Calculated properties

r2SCAN meta-GGA run on monoclinic NOV in No. 14 finished: hole conductivity effective mass (directional harmonic mean) = 0.796 m0
HSE12s run on CuAgHgGeS4 in I-4 finished: hole conductivity effective mass (directional harmonic mean) = 0.389 m0
r2SCAN+SOC run on tetragonal Hf3Rh2Ti in No. 99 finished: mean density of states in a window of roughly ±0.2 eV centred on EF = 0.647 states/eV per atom
HSE06+D3(BJ) run on PtSSe in P3m1, at 2 GPa finished: average volume per atom = 17 A^3/atom